Simulation summary

Calculations on the reaction Si2H6* → SiH3SiH2* + H* on Ru(10-15) precovered with 2.4 Me-amd per nm² (1.69 nm² cell, Me-amd: N,N'-dimethylacetamidinate) with harmonic transition-state theory on r2SCAN+rVV10//rev-vdW-DF2 (remark: the same calculation in rev-vdW-DF2 missed its lab check on clean surfaces' barriers; an adsorbate has partly split; an adsorbed state may be short-lived; it may split as it lands) yield a log10 of the forward rate constant in s⁻¹ (200 °C) of 12.9, a log10 of the forward rate constant in s⁻¹ (300 °C) of 13.0 and a log10 of the forward rate constant in s⁻¹ (400 °C) of 13.1.
With harmonic transition-state theory on RPBE//rev-vdW-DF2, we obtain for the Si3H8* → SiH3SiH2SiH2* + H* step on Si-terminated CoSi2(111) at a CO precoverage of 3.6 nm⁻² (in-plane cell area 1.12 nm²) (remark: the reactant is unbound in this method, so this means little) a log10 of the forward rate constant in s⁻¹ (200 °C) of 2.9, a log10 of the forward rate constant in s⁻¹ (300 °C) of 4.4 and a log10 of the forward rate constant in s⁻¹ (400 °C) of 5.5.
Calculations on the reaction Rh(acac)(cod)* → Rh(acac)* + cod* on Rh(211) precovered with 7.3 CO per nm² (1.78 nm² cell, acac: acetylacetonate, cod: 1,5-cyclooctadiene) with harmonic transition-state theory on optB88-vdW//rev-vdW-DF2 (remark: the same calculation in rev-vdW-DF2 missed its lab check on clean surfaces' barriers; DFT didn't follow the whole path; may be too fast, as any rise to the separated fragments isn't counted) yield a log10 of the forward rate constant in s⁻¹ (200 °C) of -16.8, a log10 of the forward rate constant in s⁻¹ (300 °C) of -11.6, a log10 of the forward rate constant in s⁻¹ (400 °C) of -7.9 and a log10 of the reaction probability per collision from the gas (300 °C, if the layer doesn't block it) of -12.3.
With harmonic transition-state theory on rev-vdW-DF2, we obtain for the reaction SiH3N(CH3)2* → N(CH3)2* + SiH3* on Si-terminated MnP-type RhSi(011) (axes b < a < c) precovered with 3.8 CH2CHCH2 per nm² (in-plane cell area 1.58 nm²) (remark: this method missed its lab check on clean surfaces' barriers; the layer rearranges into a higher form than its reference, and a lower one may exist; an adsorbed state may be short-lived; it may split as it lands; the layer has a lower arrangement that the search missed; only an estimate, as no saddle converged; may be too fast, as any rise to the separated fragments isn't counted) a log10 of the forward rate constant in s⁻¹ (200 °C) of 12.1, a log10 of the forward rate constant in s⁻¹ (300 °C) of 12.2 and a log10 of the forward rate constant in s⁻¹ (400 °C) of 12.3.
With harmonic transition-state theory on RPBE//rev-vdW-DF2, we obtain for the reaction CH3CHCH2* → CH3CHCH* + H* on Sc/Si-terminated ScSi(010) (axes c < a < b) a log10 of the forward rate constant in s⁻¹ (200 °C) of 7.1, a log10 of the forward rate constant in s⁻¹ (300 °C) of 8.2, a log10 of the forward rate constant in s⁻¹ (400 °C) of 9.1, a log10 of the backward rate constant in s⁻¹ (300 °C, per site at unit coverages) of 5.2 and a log10 of the reaction probability per collision from the gas (300 °C) of -8.7.
Calculations on the reaction N2H4* → 2 NH2* on Ir(100) with harmonic transition-state theory on rev-vdW-DF2 (remark: this method missed its lab check on barriers) yield a log10 of the forward rate constant in s⁻¹ (200 °C) of 11.2, a log10 of the forward rate constant in s⁻¹ (300 °C) of 11.6, a log10 of the forward rate constant in s⁻¹ (400 °C) of 11.8, a log10 of the backward rate constant in s⁻¹ (300 °C, per site at unit coverages) of -7.1 and a log10 of the reaction probability per collision from the gas (300 °C) of 0.0.
With harmonic transition-state theory on RPBE//rev-vdW-DF2, we obtain for O2* decomposition into 2 O* over O-covered, Si-terminated tetragonal WSi2(112) (12.9 O/nm² before reaction) (in-plane cell area 1.24 nm²) (remark: the surface itself rearranges; the layer rearranges into a higher form than its reference, and a lower one may exist; it may split as it lands; may include a further rebuilding of the surface) a log10 of the forward rate constant in s⁻¹ (200 °C) of 7.7, a log10 of the forward rate constant in s⁻¹ (300 °C) of 8.7 and a log10 of the forward rate constant in s⁻¹ (400 °C) of 9.4.
Calculations on the reaction CH3C(CH2)O* → CH3C(CH)O* + H* on W(110) with harmonic transition-state theory on RPBE//rev-vdW-DF2 yield a log10 of the forward rate constant in s⁻¹ (200 °C) of 9.6, a log10 of the forward rate constant in s⁻¹ (300 °C) of 10.2, a log10 of the forward rate constant in s⁻¹ (400 °C) of 10.7 and a log10 of the backward rate constant in s⁻¹ (300 °C, per site at unit coverages) of 4.3.
With harmonic transition-state theory on optB88-vdW//rev-vdW-DF2, we obtain for the reaction MoOCl3* → MoOCl2* + Cl* on Mo(321) (remark: the same calculation in rev-vdW-DF2 missed its lab check on barriers; it probably has a faster way to split; no saddle, as the path falls straight to the products) a log10 of the forward rate constant in s⁻¹ (200 °C) of 12.1.
With harmonic transition-state theory on r2SCAN+rVV10//rev-vdW-DF2, we obtain for the reaction NiCp(NO)* → Ni(cyclo[CCHCHCHCH])(NO)* + H* on Ni/Si-terminated NiSi(111) precovered with 7.8 Ni per nm² (1.16 nm² cell) (remark: the same calculation in rev-vdW-DF2 missed its lab check on clean surfaces' barriers; may be too fast, as any rise to the separated fragments isn't counted) a log10 of the forward rate constant in s⁻¹ (200 °C) of 5.8, a log10 of the forward rate constant in s⁻¹ (300 °C) of 7.0, a log10 of the forward rate constant in s⁻¹ (400 °C) of 7.8 and a log10 of the reaction probability per collision from the gas (300 °C) of 0.0.
With harmonic transition-state theory on r2SCAN+rVV10//rev-vdW-DF2, we obtain for C2H5* dissociating to C2H4* + H* on Al/Cu-terminated θ-CuAl2(101) (remark: the same calculation in rev-vdW-DF2 missed its lab check on barriers) a log10 of the forward rate constant in s⁻¹ (200 °C) of -1.9, a log10 of the forward rate constant in s⁻¹ (300 °C) of 0.6, a log10 of the forward rate constant in s⁻¹ (400 °C) of 2.4 and a log10 of the backward rate constant in s⁻¹ (300 °C, per site at unit coverages) of 6.0.
Calculations on the reaction Sc(N(CH3)2)3* → Sc(N(CH3)2)2* + N(CH3)2* on Al/Sc-terminated Al3Sc(111) precovered with 5.4 C2H5 per nm² (in-plane cell area 2.03 nm²) with harmonic transition-state theory on rev-vdW-DF2 (remark: this method missed its lab check on clean surfaces' barriers; the layer rearranges into a higher form than its reference, and a lower one may exist; may be too fast, as any rise to the separated fragments isn't counted) yield a log10 of the forward rate constant in s⁻¹ (200 °C) of -10.9, a log10 of the forward rate constant in s⁻¹ (300 °C) of -7.3, a log10 of the forward rate constant in s⁻¹ (400 °C) of -4.7 and a log10 of the reaction probability per collision from the gas (300 °C, if the layer doesn't block it) of -17.0.
With harmonic transition-state theory on RPBE//rev-vdW-DF2, we obtain for the reaction CH* → C* + H* on Al-terminated D023-ZrAl3(110) (remark: the surface itself rearranges) a log10 of the forward rate constant in s⁻¹ (200 °C) of -4.4, a log10 of the forward rate constant in s⁻¹ (300 °C) of -1.4, a log10 of the forward rate constant in s⁻¹ (400 °C) of 0.8 and a log10 of the backward rate constant in s⁻¹ (300 °C, per site at unit coverages) of 4.7.
Calculations on the reaction C2H2* → 2 CH* on Ru/Si-terminated CsCl-type RuSi(110) precovered with 14.4 Si per nm² (in-plane cell area 0.97 nm²) with harmonic transition-state theory on optB88-vdW//rev-vdW-DF2 (remark: the same calculation in rev-vdW-DF2 missed its lab check on clean surfaces' barriers; the surface itself rearranges; an adsorbed state may be short-lived; the barrier may be too high, as the path starts above the reactants' lowest state) yield a log10 of the forward rate constant in s⁻¹ (200 °C) of -7.4, a log10 of the forward rate constant in s⁻¹ (300 °C) of -3.7, a log10 of the forward rate constant in s⁻¹ (400 °C) of -1.1 and a log10 of the backward rate constant in s⁻¹ (300 °C, per site at unit coverages) of -15.4.
Calculations on the dissociation of SiH2I2* into SiH2I* and I* on the Si-terminated Mo3Si(110) surface precovered with 8.9 Si atoms/nm² (in-plane cell area 1.35 nm²) with harmonic transition-state theory on rev-vdW-DF2 (remark: this method missed its lab check on clean surfaces' barriers; DFT didn't follow the whole path) yield a log10 of the forward rate constant in s⁻¹ (200 °C) of 9.3, a log10 of the forward rate constant in s⁻¹ (300 °C) of 9.7, a log10 of the forward rate constant in s⁻¹ (400 °C) of 10.0, a log10 of the backward rate constant in s⁻¹ (300 °C, per site at unit coverages) of 0.5 and a log10 of the reaction probability per collision from the gas (300 °C) of -1.7.
Calculations on the reaction Cu(hfac)(cod)* + O* → Cu(cyclo[CH2CH2CHCHCH2CHCHCH])(hfac)* + OH* on Cu(111) (cod: 1,5-cyclooctadiene, hfac: hexafluoroacetylacetonate) with harmonic transition-state theory on optB88-vdW//rev-vdW-DF2 (remark: the same calculation in rev-vdW-DF2 missed its lab check on barriers; a lower minimum lies just before the saddle) yield a log10 of the forward rate constant in s⁻¹ (200 °C, per site at unit coverages) of 7.9, a log10 of the forward rate constant in s⁻¹ (300 °C, per site at unit coverages) of 8.8 and a log10 of the forward rate constant in s⁻¹ (400 °C, per site at unit coverages) of 9.4.
Calculations on the surface step H2O* + I* → HI* + OH* on the Al/Cu-terminated (001) surface of η2-CuAl, indexed with b < c < a with harmonic transition-state theory on rev-vdW-DF2 (remark: this method missed its lab check on barriers; a lower minimum lies just before the saddle) yield a log10 of the forward rate constant in s⁻¹ (200 °C, per site at unit coverages) of 3.9, a log10 of the forward rate constant in s⁻¹ (300 °C, per site at unit coverages) of 5.6 and a log10 of the forward rate constant in s⁻¹ (400 °C, per site at unit coverages) of 6.9.
With harmonic transition-state theory on r2SCAN+rVV10//rev-vdW-DF2, we obtain for the reaction Ru(acac)3* → Ru(acac)2* + acac* on Al-terminated RuAl(100) precovered with 11.2 H per nm² (1.61 nm² cell, acac: acetylacetonate) (remark: the same calculation in rev-vdW-DF2 missed its lab check on clean surfaces' barriers; may be too fast, as any rise to the separated fragments isn't counted) a log10 of the forward rate constant in s⁻¹ (200 °C) of 6.3, a log10 of the forward rate constant in s⁻¹ (300 °C) of 7.7 and a log10 of the forward rate constant in s⁻¹ (400 °C) of 8.6.
Calculations on SiH3CH3* → CH3* + SiH3* on tetragonal MoSi2(112) (Si-terminated) with 4.0 PF3/nm² preadsorbed (in-plane cell area 1.24 nm²) with harmonic transition-state theory on optB88-vdW//rev-vdW-DF2 (remark: the same calculation in rev-vdW-DF2 missed its lab check on clean surfaces' barriers; the surface itself rearranges; the layer rearranges into a lower form than its reference; the layer has a lower arrangement that the search missed; counts from the reactant's rearranged layer; the top may be too high, as its layer is in a higher form than the reactant's; the search may have missed a lower arrangement of the layer; only an estimate, as no saddle converged) yield a log10 of the forward rate constant in s⁻¹ (200 °C) of -11.6, a log10 of the forward rate constant in s⁻¹ (300 °C) of -7.5 and a log10 of the forward rate constant in s⁻¹ (400 °C) of -4.7.
With harmonic transition-state theory on RPBE//rev-vdW-DF2, we obtain for NiI* → Ni* + I* on Al-terminated NiAl(100) a log10 of the forward rate constant in s⁻¹ (200 °C) of 9.3, a log10 of the forward rate constant in s⁻¹ (300 °C) of 9.8, a log10 of the forward rate constant in s⁻¹ (400 °C) of 10.2 and a log10 of the backward rate constant in s⁻¹ (300 °C, per site at unit coverages) of 10.5.
With harmonic transition-state theory on optB88-vdW//rev-vdW-DF2, we obtain for TiCl4* + H* → TiCl3* + HCl* on Al3Ti(110) (Al termination, precovered with 17.1 H per nm²) (in-plane cell area 1.4 nm²) (remark: the same calculation in rev-vdW-DF2 missed its lab check on clean surfaces' barriers; an adsorbed state may be short-lived; the barrier may be far too high, as the path may not begin at the reactant's lowest pose; the surface itself rearranges; the layer rearranges into a higher form than its reference, and a lower one may exist; the search may have missed a lower arrangement of the layer; may be too fast, as any rise to the separated fragments isn't counted) a log10 of the forward rate constant in s⁻¹ (200 °C, per site at unit coverages) of -13.0, a log10 of the forward rate constant in s⁻¹ (300 °C, per site at unit coverages) of -8.4 and a log10 of the forward rate constant in s⁻¹ (400 °C, per site at unit coverages) of -5.2.
With harmonic transition-state theory on r2SCAN+rVV10//rev-vdW-DF2, we obtain for the reaction HfCp2(NH)Cl2* → HfCp2Cl2* + NH* on Hf/N-terminated HfN(100) (remark: the same calculation in rev-vdW-DF2 missed its lab check on barriers; only an estimate, as no saddle converged) a log10 of the forward rate constant in s⁻¹ (200 °C) of -16.3, a log10 of the forward rate constant in s⁻¹ (300 °C) of -11.1, a log10 of the forward rate constant in s⁻¹ (400 °C) of -7.4 and a log10 of the backward rate constant in s⁻¹ (300 °C, per site at unit coverages) of 0.1.
With harmonic transition-state theory on r2SCAN+rVV10//rev-vdW-DF2, we obtain for the reaction Mo(NH3)P(PF3)2* → MoP(PF3)2* + NH3* on Mo/N-terminated β-Mo2N(001) (remark: the same calculation in rev-vdW-DF2 missed its lab check on barriers) a log10 of the forward rate constant in s⁻¹ (200 °C) of 1.5, a log10 of the forward rate constant in s⁻¹ (300 °C) of 3.5 and a log10 of the forward rate constant in s⁻¹ (400 °C) of 4.9.
With harmonic transition-state theory on rev-vdW-DF2, we obtain for the reaction SiH3N(CH3)2* → N(CH3)2* + SiH3* on Si-terminated IrSi(011) (axes b < a < c) precovered with 7.6 Cl per nm² (in-plane cell area 1.57 nm²) (remark: this method missed its lab check on clean surfaces' barriers; it may split as it lands; the layer rearranges into a higher form than its reference, and a lower one may exist; may be too fast, as any rise to the separated fragments isn't counted) a log10 of the forward rate constant in s⁻¹ (200 °C) of -10.2, a log10 of the forward rate constant in s⁻¹ (300 °C) of -6.7 and a log10 of the forward rate constant in s⁻¹ (400 °C) of -4.2.
Calculations on the reaction Al(iPr-amd)(CH3)* → Al(iPr-amd)* + CH3* on Co(0001) (iPr-amd: N,N'-diisopropylacetamidinate) with harmonic transition-state theory on rev-vdW-DF2 (remark: this method missed its lab check on barriers) yield a log10 of the forward rate constant in s⁻¹ (200 °C) of -3.2, a log10 of the forward rate constant in s⁻¹ (300 °C) of -0.5, a log10 of the forward rate constant in s⁻¹ (400 °C) of 1.4 and a log10 of the backward rate constant in s⁻¹ (300 °C, per site at unit coverages) of -4.8.
With harmonic transition-state theory on optB88-vdW//rev-vdW-DF2, we obtain for the dissociation of adsorbed Al(CH3)3 into adsorbed Al(CH3)2 and CH3 on Al-terminated Al3Ta(110) with 17.9 preadsorbed Ta atoms per nm² (in-plane cell area 1.4 nm²) (remark: the same calculation in rev-vdW-DF2 missed its lab check on clean surfaces' barriers; an adsorbed state may be short-lived; it may split as it lands; no saddle, as the path falls straight to the products) a log10 of the forward rate constant in s⁻¹ (200 °C) of 10.3, a log10 of the forward rate constant in s⁻¹ (300 °C) of 10.8 and a log10 of the forward rate constant in s⁻¹ (400 °C) of 11.1.
Calculations on CNH(ads) → CN(ads) + H(ads) on HfSi(210) (Si termination, b < c < a setting) with harmonic transition-state theory on rev-vdW-DF2 (remark: this method missed its lab check on barriers) yield a log10 of the forward rate constant in s⁻¹ (200 °C) of 4.6, a log10 of the forward rate constant in s⁻¹ (300 °C) of 6.2, a log10 of the forward rate constant in s⁻¹ (400 °C) of 7.3 and a log10 of the backward rate constant in s⁻¹ (300 °C, per site at unit coverages) of 4.7.
With harmonic transition-state theory on rev-vdW-DF2, we obtain for the reaction SiH3CH3* → CH3* + SiH3* on Si-terminated NbSi2(10-12) precovered with 6.5 Br per nm² (1.53 nm² cell) (remark: this method missed its lab check on clean surfaces' barriers; the surface itself rearranges; an adsorbed state may be short-lived; the layer rearranges into a higher form than its reference, and a lower one may exist) a log10 of the forward rate constant in s⁻¹ (200 °C) of -7.2, a log10 of the forward rate constant in s⁻¹ (300 °C) of -4.2 and a log10 of the forward rate constant in s⁻¹ (400 °C) of -2.1.
With harmonic transition-state theory on optB88-vdW//rev-vdW-DF2, we obtain for the reaction Al(CH3)3Cl* → Al(CH3)3* + Cl* on Ni(111) (remark: the same calculation in rev-vdW-DF2 missed its lab check on barriers; a bond is so stretched that an adsorbate may be little more than its pieces; further bonds break past the saddle) a log10 of the forward rate constant in s⁻¹ (200 °C) of 10.5, a log10 of the forward rate constant in s⁻¹ (300 °C) of 10.9 and a log10 of the forward rate constant in s⁻¹ (400 °C) of 11.2.
With harmonic transition-state theory on r2SCAN+rVV10//rev-vdW-DF2, we obtain for the dissociation of adsorbed NH2NH into adsorbed NH2N and H on Pt(111) (remark: the same calculation in rev-vdW-DF2 missed its lab check on barriers) a log10 of the forward rate constant in s⁻¹ (200 °C) of 0.7, a log10 of the forward rate constant in s⁻¹ (300 °C) of 3.0, a log10 of the forward rate constant in s⁻¹ (400 °C) of 4.6 and a log10 of the backward rate constant in s⁻¹ (300 °C, per site at unit coverages) of 1.2.
With harmonic transition-state theory on optB88-vdW//rev-vdW-DF2, we obtain for the reaction Pt(CH3)3(Cp)* → Pt(CH2)(CH3)2(Cp)* + H* on Si-terminated PtSi(011) (axes b < a < c) precovered with 2.5 H per nm² (1.58 nm² cell) (remark: the same calculation in rev-vdW-DF2 missed its lab check on clean surfaces' barriers; may be too fast, as any rise to the separated fragments isn't counted) a log10 of the forward rate constant in s⁻¹ (200 °C) of 2.1, a log10 of the forward rate constant in s⁻¹ (300 °C) of 3.7 and a log10 of the forward rate constant in s⁻¹ (400 °C) of 4.9.
Calculations on the reaction TiCpCl3* → TiCpCl2* + Cl* on Si-terminated C54-TiSi2(111) precovered with 7.3 CH3 per nm² (in-plane cell area 1.36 nm²) with harmonic transition-state theory on optB88-vdW//rev-vdW-DF2 (remark: the same calculation in rev-vdW-DF2 missed its lab check on clean surfaces' barriers; the surface itself rearranges; the layer rearranges into a lower form than its reference; the barrier may be too high, as the path starts above the reactants' lowest state; counts from the reactant's rearranged layer; the top may be too high, as its layer is in a higher form than the reactant's; may include a further rebuilding of the surface; may be too fast, as any rise to the separated fragments isn't counted) yield a log10 of the forward rate constant in s⁻¹ (200 °C) of -0.5, a log10 of the forward rate constant in s⁻¹ (300 °C) of 1.7 and a log10 of the forward rate constant in s⁻¹ (400 °C) of 3.3.